Compound & Space group & Functional & Result \\
\hline
inverse perovskite InSc₃C & - & r²SCAN & minimum plasma frequency over all directions 0.73 eV; ħω_p (largest principal component) 0.73 eV; rms Fermi velocity 2.43 10⁵ m/s; resistivity–mean free path product 231.7 10⁻¹⁶ Ω m²; minimum ρλ over the transport axes 231.7 10⁻¹⁶ Ω m²; (ρλ)_max (worst axis) 231.7 10⁻¹⁶ Ω m² \\
LaRhGe & Pnma & r²SCAN & minimum plasma frequency over all directions 1.36 eV; ħω_p (largest principal component) 1.79 eV; rms Fermi velocity 2.77 10⁵ m/s; resistivity–mean free path product 60.9 10⁻¹⁶ Ω m²; minimum ρλ over the transport axes 50.6 10⁻¹⁶ Ω m²; (ρλ)_max (worst axis) 83.5 10⁻¹⁶ Ω m² \\
intermetallic ReAgAl & P4/nmm, no. 129 & PBE & minimum plasma frequency over all directions 2.27 eV; ħω_p (largest principal component) 4.65 eV; rms Fermi velocity 4.07 10⁵ m/s; resistivity–mean free path product 14.3 10⁻¹⁶ Ω m²; minimum ρλ over the transport axes 11.2 10⁻¹⁶ Ω m²; (ρλ)_max (worst axis) 31.3 10⁻¹⁶ Ω m² \\
intermetallic V₂Pd₂Ga & I4/mmm, no. 139 & PBE & minimum plasma frequency over all directions 3.83 eV; ħω_p (largest principal component) 4.32 eV; rms Fermi velocity 3.29 10⁵ m/s; resistivity–mean free path product 12.0 10⁻¹⁶ Ω m²; minimum ρλ over the transport axes 12.0 10⁻¹⁶ Ω m²; (ρλ)_max (worst axis) 12.2 10⁻¹⁶ Ω m² \\
niobium tin antimonide (Nb₆SnSb) & Pm3̄, no. 200 & r²SCAN & minimum plasma frequency over all directions 3.10 eV; ħω_p (largest principal component) 3.10 eV; rms Fermi velocity 2.34 10⁵ m/s; resistivity–mean free path product 14.8 10⁻¹⁶ Ω m²; minimum ρλ over the transport axes 14.8 10⁻¹⁶ Ω m²; (ρλ)_max (worst axis) 14.8 10⁻¹⁶ Ω m² \\
B20 rhodium silicide & - & r²SCAN & minimum plasma frequency over all directions 1.44 eV; ħω_p (largest principal component) 1.44 eV; rms Fermi velocity 2.85 10⁵ m/s; resistivity–mean free path product 77.2 10⁻¹⁶ Ω m²; minimum ρλ over the transport axes 77.2 10⁻¹⁶ Ω m²; (ρλ)_max (worst axis) 77.2 10⁻¹⁶ Ω m² \\
Ba4CdSn6 & P-6m2 & r2SCAN+rVV10 & minimum plasma frequency over all directions 0.77 eV; Drude plasma energy (maximum over directions) 2.67 eV; rms Fermi velocity 3.29 10⁵ m/s; resistivity–mean free path product 64.0 10⁻¹⁶ Ω m²; minimum ρλ over the transport axes 26.0 10⁻¹⁶ Ω m²; (ρλ)_max (worst axis) 239.6 10⁻¹⁶ Ω m² \\
magnesium silver antimonide (MgAg₂Sb) & Cmcm, no. 63 & PBEsol & minimum plasma frequency over all directions 3.46 eV; ħω_p (largest principal component) 5.08 eV; rms Fermi velocity 6.78 10⁵ m/s; resistivity–mean free path product 20.8 10⁻¹⁶ Ω m²; minimum ρλ over the transport axes 14.6 10⁻¹⁶ Ω m²; (ρλ)_max (worst axis) 26.5 10⁻¹⁶ Ω m² \\
diniobium nitride & Pnnm, no. 58 & r²SCAN & minimum plasma frequency over all directions 4.72 eV; ħω_p (largest principal component) 5.91 eV; rms Fermi velocity 5.52 10⁵ m/s; resistivity–mean free path product 10.5 10⁻¹⁶ Ω m²; minimum ρλ over the transport axes 8.9 10⁻¹⁶ Ω m²; (ρλ)_max (worst axis) 11.8 10⁻¹⁶ Ω m² \\
calcium bismuth fluoride (Ca₃BiF₄) & P4/mmm, no. 123 & r2SCAN+rVV10 & minimum plasma frequency over all directions 0.06 eV; ħω_p (largest principal component) 5.17 eV; rms Fermi velocity 12.77 10⁵ m/s; resistivity–mean free path product 35.2 10⁻¹⁶ Ω m²; minimum ρλ over the transport axes 23.5 10⁻¹⁶ Ω m²; majority-minus-minority spin polarisation of the current 0.0 % \\
scandium vanadium carbide (ScV₄C₅) & R3̄m, no. 166 & PBEsol & minimum plasma frequency over all directions 3.37 eV; ħω_p (largest principal component) 4.03 eV; rms Fermi velocity 3.46 10⁵ m/s; resistivity–mean free path product 12.4 10⁻¹⁶ Ω m²; minimum ρλ over the transport axes 11.3 10⁻¹⁶ Ω m²; (ρλ)_max (worst axis) 15.2 10⁻¹⁶ Ω m² \\
scandium tungsten carbide (ScWC₂) & P6₃/mmc, no. 194 & PBEsol & minimum plasma frequency over all directions 3.25 eV; ħω_p (largest principal component) 4.67 eV; rms Fermi velocity 3.23 10⁵ m/s; resistivity–mean free path product 9.5 10⁻¹⁶ Ω m²; minimum ρλ over the transport axes 7.6 10⁻¹⁶ Ω m²; (ρλ)_max (worst axis) 18.4 10⁻¹⁶ Ω m² \\
intermetallic MgIrGa₂ & P4₂/mnm, no. 136 & PBE & minimum plasma frequency over all directions 2.12 eV; ħω_p (largest principal component) 2.16 eV; rms Fermi velocity 3.32 10⁵ m/s; resistivity–mean free path product 48.0 10⁻¹⁶ Ω m²; minimum ρλ over the transport axes 42.4 10⁻¹⁶ Ω m²; (ρλ)_max (worst axis) 51.5 10⁻¹⁶ Ω m² \\
LuSi & Cmcm & r²SCAN & minimum plasma frequency over all directions 2.49 eV; ħω_p (largest principal component) 6.22 eV; rms Fermi velocity 5.76 10⁵ m/s; resistivity–mean free path product 16.0 10⁻¹⁶ Ω m²; minimum ρλ over the transport axes 7.5 10⁻¹⁶ Ω m²; (ρλ)_max (worst axis) 45.9 10⁻¹⁶ Ω m² \\
Sr5HgGe2 & I4/mcm & PBE & minimum plasma frequency over all directions 1.27 eV; ħω_p (largest principal component) 1.41 eV; rms Fermi velocity 1.73 10⁵ m/s; resistivity–mean free path product 50.8 10⁻¹⁶ Ω m²; minimum ρλ over the transport axes 50.5 10⁻¹⁶ Ω m²; (ρλ)_max (worst axis) 51.0 10⁻¹⁶ Ω m² \\